{"compound": "amorphous phase of In-Ga-Zn-O with 1:3:6 cation stoichiometry", "system": "O atom (bonded to 1 In, 1 Ga and 2 Zn; 2.94 Å from the defect) at an O vacancy holding one H (charge -1; as H on metal; the missing O was bonded to 1 In, 2 Ga and 1 Zn; nearest metals Ga at 1.7 Å, Ga at 1.7 Å, Zn at 1.9 Å, In at 2.6 Å and Ga at 3.2 Å)", "method": "DFT (r2SCAN)", "remark": "not checked against measurements; a learned potential made the glass; metals trap two of the electrons, and in HSE06 such forms are almost never as stable as charge +1; without the cell's charged background, about 0.2 eV higher per unit of positive charge; with the core hole its sign may differ", "initial-state O 1s core-level binding energy shift relative to the O average in the defect-free film [eV]": 0.66, "ΔEB(O 1s, initial state) with respect to the same site in the defect-free cell [eV]": -0.10}
{"compound": "amorphous phase of In-Ga-Zn-O with 3:2:1 cation stoichiometry", "system": "O atom (neighbours In at 2.13 Å (which has 4 O), In at 2.25 Å (5 O), In at 2.27 Å (5 O), In at 2.39 Å (6 O), In at 2.63 Å (4 O); 3.08 Å from the defect) at an O vacancy holding one H (charge -1; as H on metal; the missing O was bonded to 2 In and 1 Zn; nearest metals In at 2.0 Å, Zn at 2.3 Å, In at 2.5 Å, Ga at 2.8 Å and Ga at 3.4 Å)", "method": "DFT (r2SCAN)", "remark": "such values missed their lab check; a learned potential made the glass; it may ionize in a larger cell; metals trap two of the electrons, and in HSE06 such forms are almost never as stable as charge +1; the sign means little, as η is near 1", "¹⁷O quadrupole coupling C_Q (eQV_zz/h) [MHz]": -2.95, "electric field gradient asymmetry parameter": 0.93}
{"compound": "α-GeTe", "space_group": "R3m", "system": "Cr on Ge's site", "method": "hybrid DFT (HSE06)", "remark": "this method missed its lab check on levels", "ZPL position for hole capture by a center of charge -1 [eV]": 0.50, "E_rel (h⁺ capture at q = -1) [eV]": 0.10, "peak photon energy emitted if hole capture by the -1 charge state is radiative [eV]": 0.40, "free-to-bound emission linewidth at 300 K (hole capture in charge state -1) [eV]": 0.17}
{"compound": "Pd5Al3", "space_group": "Pbam", "system": "r2SCAN structure, axes c < a < b", "method": "r2SCAN + Boltzmann transport with a constant relaxation time", "remark": "this method missed its lab check on Hall coefficients for a constant mean free path; a component's sign depends on the scattering that is assumed", "ordinary RH (B ∥ a, B → 0, 295 K) [×10⁻¹⁰ m³/C]": 0.247, "ordinary RH (B ∥ b, B → 0, 295 K) [×10⁻¹⁰ m³/C]": -1.56, "weak-field ordinary Hall constant at 295 K for a c-axis field (positive if hole-like) [×10⁻¹⁰ m³/C]": -3.45, "directional mean of the ordinary Hall coefficient for ωcτ ≪ 1 at 295 K (RH < 0 for electrons) [×10⁻¹⁰ m³/C]": -1.59}
{"compound": "monoclinic ZrO2", "space_group": "P21/c, #14", "system": "H_{i}–Si_{Zr}, ground-state configuration in each charge state", "method": "DFT (r2SCAN)", "remark": "not checked against measurements", "trace of the relaxation volume tensor for q = +1, EF at the VBM [Å3]": 5.1, "defect relaxation volume in charge state +1 at EF = E_CBM [Å3]": 5.2, "formation energy shift per percent of tensile biaxial (001) strain, q = +1, at EF = EV [meV/%]": 101, "rate of change of formation energy with axial tensile strain, stress applied along [100] only, charge +1, electron chemical potential at the valence band maximum [meV/%]": 62}
{"compound": "O vacancy near the SiO2/Si(001) interface (model 3)", "system": "within a-SiO2, 2.7 Å beyond interface 1, first shell of 2 Si", "method": "hybrid DFT (HSE06)", "remark": "one site in one model; one charge is only metastable; this method missed its lab check; includes rebonding", "total mass-weighted displacement, +1/0 [amu^½ Å]": 12.3}
{"compound": "RuCp2 adsorbed on hydroxylated monoclinic HfO2(001), with 7.6 bridging OH per nm²", "system": "0.95 intact molecules per nm²", "method": "r2SCAN+rVV10", "surface distortion energy [eV]": 0.07, "distortion energy of the adsorbate, E_dist,ads [eV]": 0.05, "interaction energy of adsorbate and substrate frozen in their adsorbed geometries [eV]": -0.86, "adsorption energy contribution from nonlocal vdW correlation [eV]": -0.50}
{"compound": "B segregated at the Σ7 (321)[-111] symmetric tilt grain boundary in fcc Ir", "system": "Γ = 1/0.83 atoms/nm²", "method": "DFT (r2SCAN)", "remark": "this method missed its lab check", "energy change on moving the solute from an interstitial site in bulk Ir to the most stable segregation site [eV]": -1.63}
{"compound": "Al7BN8", "space_group": "Cm", "system": "Mo on Al's site, an ordered alloy, on the 4b site with 4 N neighbours at a mean 1.90 Å", "method": "hybrid DFT (HSE06)", "ZPL (e⁻ capture at q = +2) [eV]": 2.93, "Franck-Condon shift dFC for capture of an electron by a center of charge +2 [eV]": 0.79, "mean energy of the phonons coupled to electron capture by a center of charge +2 [meV]": 93, "classical energy barrier to non-radiative electron capture by the defect in charge state +2 [eV]": 1.44, "luminescence band maximum for radiative capture of an electron by the defect with charge +2 [eV]": 2.13, "free-to-bound emission linewidth at 300 K (electron capture in charge state +2) [eV]": 0.66}
{"compound": "MoCl5 on Si(111) terminated by one H atom per surface Si atom", "system": "0.87 intact molecules per nm²", "method": "rev-vdW-DF2//r2SCAN+rVV10", "remark": "not checked against measurements; the gap nearly closes, so it's sensitive to the cell and method", "energy of adsorption, negative when adsorption is favorable [eV]": -0.49}
{"compound": "a shorted capacitor of tetragonal (P4mm) BaTiO3 (001) between Cr(001) electrodes", "system": "16 cation planes thick, ending in TiO2 below and BaO above, bcc Cr strained to fit the film, single domain, polarized away from the top interface, planes counted from the interface that the polarization points away from", "method": "r2SCAN+rVV10", "remark": "not checked against measurements; an interface reacted", "average atoms-in-molecules (AIM) charge per cation in cation layer 13 [e]": 1.56, "average atoms-in-molecules (AIM) charge per cation in cation layer 14 [e]": 2.27, "average atoms-in-molecules (AIM) charge per cation in cation layer 15 [e]": 1.57, "average atoms-in-molecules (AIM) charge per cation in cation layer 16 [e]": 1.85}
{"compound": "gas-phase reaction SbMe2(NH2) → SbMe2 + NH2", "method": "PBE0-D3(BJ)", "R(Sb-N_LG) in the reactant, LG = leaving group [Å]": 2.039, "total Wiberg-Mayer bond order to the dissociating ligand": 0.89, "k_rel (relaxed force constant) of the bond undergoing dissociation [N/m]": 243, "QTAIM charge of the leaving ligand in the reactant [e]": -0.53, "ΔE_elec for dissociation into unrelaxed fragments [kJ/mol]": 284}
{"compound": "amorphous InGaZnO4 (cooled at 270 K/ps)", "system": "Zn atom (bonded to 4 O; 3.35 Å from the defect) at interstitial H (charge -1; as a hydroxyl; nearest metals Zn at 2.5 Å, Ga at 2.6 Å, Zn at 2.6 Å, Ga at 2.8 Å and In at 2.8 Å)", "method": "LAK on r2SCAN geometries", "remark": "such values missed their lab check; a learned potential made the glass; it may ionize in a larger cell; metals trap two of the electrons, and in HSE06 such forms are almost never as stable as charge +1", "⁶⁷Zn quadrupole coupling constant (C_Q) [MHz]": 19.5}
{"compound": "subsurface F interstitial in Ru(0001)", "system": "F coverage 10.5 atoms/nm² (6 per cell), most weakly bound atom at its most stable site 2.15–4.3 Å below the surface, the rest staying adsorbed", "method": "rev-vdW-DF2", "F z-coordinate relative to the top atoms of the clean slab (positive towards vacuum) [Å]": -3.42, "F–Ru NN distance [Å]": 1.96, "distance from F to its nearest F neighbor in the adlayer [Å]": 5.53, "atoms-in-molecules (AIM) charge of fluorine [e]": -0.67}
{"compound": "formation of [RhCl(H2O)5]²⁺ from [Rh(H2O)6]³⁺ and Cl⁻ in aqueous solution with release of H2O", "method": "PBE0-D3(BJ)/SMD//B3LYP-D4 with no outer waters", "remark": "the same calculation in ωB97M-V/SMD missed its lab check; the method's mean absolute error on like measurements is 8.8 log units", "log stability constant (log₁₀ K) at 25 °C": 17.6}
{"compound": "orthorhombic SrPd4B (strontium palladium boride)", "space_group": "Pnma, #62", "system": "structure optimized with r2SCAN, axes chosen so that c > a > b", "method": "DFT-PBEsol", "ballistic conductance per unit area across the (111) plane [×10¹⁵ S/m²]": 0.331}